Calculated properties

Task: estimate the DFT (r2SCAN) result for a neutral Al vacancy (next to 3 Co) in CoCuAl3 (space group R3m) (35-atom cell, from the pure elements) (remark: doubtful).
Answer: E_f 1.27 eV

Task: estimate the r2SCAN+D3(BJ) result for a neutral V_H center (site 2 of 2) in clinohedrite (CaH2O5SiZn) (pure-element reservoirs, 40-atom supercell) (remark: doubtful: it includes the strain energy of another functional's geometry).
Answer: E_f 3.23 eV

Q: What does r2SCAN+D3(BJ) give for a neutral V_Se center (site 3 of 3) in Hf2S5Se3Sn2 (space group No. 6) (pure-element reservoirs, 24-atom supercell)?
A: The E_f is 4.08 eV.

Task: estimate the PET-OMat-S (machine-learned potential) result for a neutral C_i center in Co2NiSi2Ti (space group No. 11) (pure-element reservoirs, 24-atom supercell).
Answer: E_f 0.94 eV

Q: What does MACE-MPA-0 (machine-learned potential) give for a neutral In_As center (site 1 of 2) in As2In4NSb (space group No. 160) (pure-element reservoirs, 32-atom supercell)?
A: The E_f is 1.54 eV.

Task: estimate the r2SCAN+D3(BJ) result for a neutral V_Ru center (8-fold site) in Al3Cu2Ir2Ru3 (space group No. 2) (pure-element reservoirs, 30-atom supercell) (remark: doubtful: it includes the strain energy of another functional's geometry).
Answer: E_f 1.18 eV

Task: estimate the DFT (r2SCAN) result for a neutral P_In center (site 2 of 2) in AlAs2In3P2 (space group No. 5) (pure-element reservoirs, 32-atom supercell).
Answer: E_f 2.70 eV

Task: estimate the SevenNet-l3i5 (machine-learned potential) result for a neutral O vacancy (site 3 of 3) in ScGeNbO6 (space group P42nm) (36-atom cell, from the pure elements).
Answer: E_f 4.48 eV

Q: What does PET-OMat-S (machine-learned potential) give for a neutral V_Hf center in Ba2HfSe4 (space group No. 11) (pure-element reservoirs, 28-atom supercell)?
A: The E_f is 5.29 eV.

Q: What does DFT (LDA) give for a neutral S vacancy (site 2 of 4) in LiMoS2 (space group P-1) (32-atom cell, from the pure elements) (remark: doubtful: it includes the strain energy of another functional's geometry)?
A: The E_f is 4.34 eV.

Q: What does DFT (PBEsol) give for a neutral Ge_Sn center (site 2 of 3) in Ge3Se5Sn3Te (space group No. 156) (pure-element reservoirs, 36-atom supercell)?
A: The E_f is 0.36 eV.

Task: estimate the N12 result for a neutral B_i center in CuPdSn4 (space group No. 69) (pure-element reservoirs, 24-atom supercell) (remark: doubtful: it includes the strain energy of another functional's geometry).
Answer: E_f 1.98 eV

Task: estimate the DFT (LDA) result for a neutral Pd_Hf center in FeHfPd6 (space group No. 123) (pure-element reservoirs, 32-atom supercell).
Answer: E_f 3.59 eV

Q: What does PBEsol+D3(BJ) give for a neutral V_In center (site 3 of 6) in ordered InAs0.5Sb0.5 (space group No. 6) (pure-element reservoirs, 24-atom supercell) (remark: doubtful: it includes the strain energy of another functional's geometry)?
A: The E_f is 2.58 eV.

Task: estimate the optB88-vdW result for a neutral V_Hf center in HfS2Se2Zr (space group No. 11) (pure-element reservoirs, 24-atom supercell) (remark: doubtful: it includes the strain energy of another functional's geometry).
Answer: E_f 6.34 eV

Task: estimate the LAK result for a neutral O_i center in scheelite-type O4VY (pure-element reservoirs, 24-atom supercell) (remark: doubtful: it includes the strain energy of another functional's geometry).
Answer: E_f 1.96 eV

Q: What does PET-OMat-S (machine-learned potential) give for a neutral V_Sn center (next to 12 Pd) in Au6Pd7Sn3 (space group No. 123) (pure-element reservoirs, 32-atom supercell)?
A: The E_f is 2.83 eV.

Q: What does DFT (LDA) give for a neutral V_Se center in ordered CdS0.6Se0.4 (space group No. 71) (pure-element reservoirs, 30-atom supercell) (remark: doubtful: it includes the strain energy of another functional's geometry)?
A: The E_f is 1.70 eV.

Task: estimate the vdW-DF-C09 result for a neutral F_i center in F6NbZn (space group No. 148) (pure-element reservoirs, 32-atom supercell) (remark: doubtful: it includes the strain energy of another functional's geometry).
Answer: E_f -4.23 eV

Q: What does r2SCAN+rVV10+SOC give for a neutral Pt_Mg center in Ga2Mg2Pt3 (space group No. 166) (pure-element reservoirs, 28-atom supercell) (remark: doubtful: it includes the strain energy of another functional's geometry)?
A: The E_f is 1.43 eV.

Q: What does PET-OMat-S (machine-learned potential) give for a neutral Te vacancy in CsCrTe2 (space group R-3m) (28-atom cell, from the pure elements)?
A: The E_f is 2.01 eV.

Q: What does r2SCAN+SOC give for a neutral N_i center in Ag2IrZn5 (space group No. 12) (pure-element reservoirs, 32-atom supercell) (remark: doubtful: it includes the strain energy of another functional's geometry)?
A: The E_f is 1.82 eV.

Q: What does DFT (r2SCAN) give for a neutral Hf vacancy in HfTi3Si4 (space group Pmc21) (32-atom cell, from the pure elements)?
A: The E_f is 3.50 eV.

Task: estimate the DFT (PBEsol) result for a neutral Se vacancy (next to 3 Cu and 1 Si) in Cu2SiSe3 (space group Imm2) (30-atom cell, from the pure elements).
Answer: E_f 2.06 eV

Q: What does DFT (PBEsol) give for a neutral Mn_Cu center (6-fold site) in Cu2MnO6Te (space group No. 146) (pure-element reservoirs, 40-atom supercell)?
A: The E_f is -3.24 eV.

Q: What does hybrid DFT (HSE06) give for a neutral C_i center in Cu3GaPd4 (space group No. 139) (pure-element reservoirs, 32-atom supercell) (remark: doubtful: it includes the strain energy of another functional's geometry)?
A: The E_f is 3.77 eV.

Q: What does hybrid DFT (HSE06) give for a neutral Li vacancy in LiScTi2O6 (space group Pmc21) (40-atom cell, from the pure elements)?
A: The E_f is 5.35 eV.

Task: estimate the r2SCAN+SOC result for a neutral V_Al center (2-fold site) in Ag2Al5Sr (space group No. 71) (pure-element reservoirs, 32-atom supercell).
Answer: E_f 0.77 eV

Q: What does DFT (r2SCAN) give for a neutral V_Se center (site 4 of 4) in Pt2SSe2Te (space group No. 6) (pure-element reservoirs, 24-atom supercell) (remark: doubtful: it includes the strain energy of another functional's geometry)?
A: The E_f is 1.95 eV.

Q: What does SevenNet-0 (machine-learned potential) give for a neutral V_Hf center in CHf4N4Ti (space group No. 87) (pure-element reservoirs, 30-atom supercell)?
A: The E_f is 3.20 eV.

Q: What does optPBE-vdW give for a neutral Si_Pt center (site 4 of 4) in Pd3Pt4Si8Ti (space group No. 6) (pure-element reservoirs, 32-atom supercell) (remark: doubtful: it includes the strain energy of another functional's geometry)?
A: The E_f is 2.84 eV.

Task: estimate the DFT (PBEsol) result for a neutral V_Zn center (site 2 of 4) in GaMg3Zn8 (space group No. 8) (pure-element reservoirs, 36-atom supercell).
Answer: E_f 0.44 eV